DFT results

At the r²SCAN level, FeVS4 (space group I-4) shows a lead of parallel spins with both orders on one structure of -91.8 meV per magnetic atom, a change of the lead of parallel spins for each 1% more volume of 0.60 meV per magnetic atom, an excess volume of parallel spins over the opposed order of 0.41 % and a size of the moments with parallel spins over that in the opposed order of 1.12.